| Compound | Symmetry | Case | Method | Remark | Result |
|---|---|---|---|---|---|
| Mo9W | P4/mmm, #123 | (101) face, 9.2 Å thick layer | WC | doubtful: it includes the strain energy of another functional's geometry | surface energy 3.64 J/m² |
| Fe7Co2 | P-3m1 | (0001) surface, 14.6 Å film | DFT (PBEsol) | - | near-Fermi-level density of states (DOS, window half-width ≈ 0.2 eV) 0.892 states/eV per atom; spin polarisation near the Fermi level -13.59 %; maximum site-projected spin moment 2.836 μ_B |
| Nb2TiSi2 | P4/mbm, #127 | Al_Si, 1 of 12 replaced | r2SCAN-L | doubtful: it includes the strain energy of another functional's geometry | substitution energy 0.74 eV |
| aluminum niobate | C2/c, #15 | (010) face, 10.1 Å thick layer | DFT (PBEsol) | - | VBM depth below vacuum 6.97 eV |
| ZnHg3Te4 | Pc, #7 | - | BEEF-vdW | - | cell volume per atom 36.1 Å^3/atom |
| orthorhombic barium vanadium sulfide | - | (010) face, 5.7 Å thick layer | DFT (PBEsol) | - | work function Φ 3.43 eV |
| BiCuCa | P-62m, #189 | (10-10) face, 6.2 Å thick layer | r2SCAN+D3(BJ)-ATM | doubtful | work function Φ 2.75 eV |
| VRb2Cl3F | Immm, #71 | (100) face, 10.5 Å thick layer | HISS | not the ground state | CBM depth below vacuum 1.18 eV |
| Al4Pt3IrSr2 | C222, #21 | Zn_Pt (4-fold site), 1 of 9 replaced | HSE06 hybrid DFT | - | substitution energy 2.56 eV |
| ScCuOS | R-3m | (11-20) surface, 7.2 Å film | HSE06 hybrid DFT | - | calculated band gap Eg 2.23 eV |
| A15 niobium-tin | - | Li_Nb, 1 of 24 replaced | DFT (PBEsol) | - | near-Fermi-level density of states (DOS, window half-width ≈ 0.4 eV) 0.992 states/eV per atom |
| cadmium metastannate | R3c, #161 | - | MACE-MPA-0 (machine-learned potential) | - | cell volume per atom 12.8 Å^3/atom |
| CrSrBaO4 | P21/m, #11 | (010) face, 8.7 Å thick layer | HISS | - | VBM depth below vacuum 5.80 eV |
| Bi5SbS9 | Cm, #8 | - | r2SCAN+D4 | - | electron band mass 0.23 m₀ |
| GaIn4As4Sb | Cm, #8 | (010) face, 6.5 Å thick layer | HISS | - | calculated band gap Eg 1.08 eV |
| InAgCa2 | Fm-3m, #225 | (110) face, 7.9 Å thick layer | HSE06 hybrid DFT | - | work function Φ 3.31 eV |
| Pt6FeV2 | P-62m, #189 | (10-10) face, 19.1 Å thick layer | r2SCAN+rVV10 | not the ground state; doubtful: it includes the strain energy of another functional's geometry | surface energy 2.53 J/m² |
| Cd2UO5 | C2/c, #15 | U_i^{0}, 32-atom supercell | HSE06 hybrid DFT | doubtful | calculated maximum bandgap in the neighbourhood of the Fermi energy 1.142 eV |
| GeSiN2O | Pmm2, #25 | - | HSE06 hybrid DFT | - | a-axis lattice constant 2.978 Å; lattice constant b 9.048 Å; unit cell dimension c 4.800 Å |
| WNb8 | I4/mmm, #139 | - | GAM | - | near-Fermi-level density of states (DOS, window half-width ≈ 0.2 eV) 1.333 states/eV per atom |
| Al2GaTe3 | C2/m, #12 | 2D sheet, 2-layer stack | r2SCAN+rVV10 | - | CBM depth below vacuum 3.32 eV |
| PtRb4AsP | C2/m, #12 | - | MACE-MPA-0 (machine-learned potential) | - | transverse sound velocity vt of the polycrystalline aggregate 1.170 km/s; Debye characteristic temperature from elastic data 114.1 K |
| Pd3Se | Cmcm, #63 | N_Se, 1 of 8 replaced | HSE06 hybrid DFT | - | substitution energy 3.72 eV |
| AgAuHf | P4/nmm, #129 | (100) face, 10.3 Å thick layer | TM | - | work function Φ 3.88 eV |